Simulation summary

Ga4PN3 (P3m1) | PET-OMAD-S (machine-learned potential) (remark: doubtful: the cell and its end members may not have kept one structure) | energy of mixing from GaN and GaP in the P63mc structure: 173.0 meV/atom